Simulation summary

## α-cristobalite SiO2(101) with 4.9 single silanols per nm², C atom (in C16H41N4Nb; bonded to N and 3 C) of reacted Nb(NtBu)(NEt2)3 (turned into C16H41N4Nb (with H2 from the slab, on O)), coverage 0.61 per nm²
PBEsol ΔSCF on r2SCAN+rVV10 geometries results
remark: its lab check passed, but had no case like this; other products may be lower
C 1s XPS peak position on a binding-energy scale zeroed at the adsorbate-free surface's vacuum level and calibrated with one measured line: 291.66 eV

## indium gallium zinc oxide (InGaZnO4) (space group P2/m), oxygen interstitial (O_i), Ga and Zn ordered in rows, charge -2
r2SCAN results
remark: such values missed their lab check
defect-induced change in the 1s binding energy of one oxygen atom 0.0 Å from the center of the defect (initial-state model, relative to the perfect crystal): -2.16 eV
O 1s binding energy shift from the defect-free crystal in the initial-state approximation, for one atom 2.4 Å from the defect centre (lower value of 2 site types at this distance): -1.41 eV
initial-state O 1s core-level shift (CLS, binding-energy scale) from pristine bulk for one atom in the shell 2.4 Å from the defect center, higher in value of the shell's 2 site classes: -1.34 eV
O 1s binding energy shift from the defect-free crystal in the initial-state approximation, for one atom 2.5 Å from the defect centre (lower value of 2 site types at this distance): -1.48 eV
initial-state O 1s core-level shift (CLS, binding-energy scale) from pristine bulk for one atom in the shell 2.5 Å from the defect center, higher in value of the shell's 2 site classes: -1.17 eV
ΔEB(O 1s) relative to the perfect crystal (initial state, mean of 2 atoms 2.6 Å from the defect centre): -0.99 eV

## 4H-carborundum, substitutional germanium impurity at the carbon site (Ge_C), 4H polytype, hexagonal (h) C site, charge +1, 1 unpaired electron, no free-carrier scattering, 1e20 defects/cm³, 300 K, relaxation-time approximation
r2SCAN + T-matrix and Boltzmann transport results
remark: this method missed its lab check on dopants that give free carriers; the defect's scattering is probably a little low; leaves out scattering by the defect's spin or reorientation; rough, as its electronic state depends on the k-points
frequency below which phonons contribute 50% of κL: 2.4 THz
cutoff phonon mean free path for 50% accumulation of κ_lat: 1700 nm

## amorphous oxide with a metal composition of In:Ga:Zn = 4:1:1, O vacancy holding one H (charge 0; as H on metal; the missing O was bonded to 3 In and 1 Zn; nearest metals Zn at 1.6 Å, In at 2.1 Å, In at 2.2 Å, In at 3.6 Å and In at 3.6 Å)
LAK on r2SCAN geometries results
remark: not checked against measurements; a learned potential made the glass; this form is never the stable one in HSE06
standard deviation of the complete electron paramagnetic resonance line shape from hyperfine coupling to indium, gallium and hydrogen nuclei: 502.7 mT
rms EPR linewidth ΔB_rms (whole pattern, In, Ga and H hyperfine structure, top-contributing nucleus left out): 41.9 mT
participation ratio P of the spin distribution (~170-atom cell, whole cell = 1): 0.036